According to ωB97M-V//ωB97X-D3(BJ), gaseous WFCl3⁻ (anion of: trichlorofluorotungsten) has a ground state multiplicity M of 4. At the ωB97M-V//PBE0-D3(BJ) level, gaseous In(NMe2)2 shows an electronic ground-state spin multiplicity of 2. According to ωB97M-V//PBE0-D3(BJ), gaseous Pt(CH3)3Cp has an electronic ground-state spin multiplicity of 1. According to ωB97M-V//ωB97X-D3(BJ), gaseous Ru(Me-amd)2(CO)⁺ (cation of: carbonylbis(N,N'-dimethylacetamidinato)ruthenium) has a ground state multiplicity M of 2. At the ωB97M-V//ωB97X-D3(BJ) level, gaseous MoOF2⁻ (anion of: difluorooxomolybdenum) shows a ground state multiplicity M of 2. According to ωB97M-V//ωB97X-D3(BJ), gaseous NiF(acac)⁺ (cation of: (acetylacetonato)fluoronickel) (remark: a ground state's spin is unsure; spin-contaminated) has a ground state multiplicity M of 2. According to ωB97M-V//ωB97X-D3(BJ), gaseous Mo(N(CH3)2)3Cl has a multiplicity of the most stable spin state of 1. According to ωB97M-V//ωB97X-D3(BJ), gaseous NiOF⁻ (anion of: fluorooxonickel) has a ground state multiplicity M of 3.